Computed values

crystal & space group & system & method & remark & result \\
\hline
Ti$_2$Te & I4/mmm & Hf incorporated on the Ti sublattice (HfTi), 1 out of 18 & r²SCAN & - & substitution energy 0.35 eV \\
AuCuSi & F-43m & Pt incorporated on the Cu sublattice (PtCu), 1 out of 8 & GAM & - & density of states within about 0.4 eV of the Fermi level 0.382 states/eV per atom \\
Zn$_2$SnSiN$_4$ & I-4 & - & r2SCAN+rVV10 & - & calculated widest gap near the Fermi level 1.839 eV; calculated gap between filled and empty levels 1.839 eV \\
Hf2AuN & P63/mmc & Sb substituting for Au, 1 in 8 & HSE06 & doubtful: it includes the strain energy of another functional's geometry & substitution energy -0.13 eV \\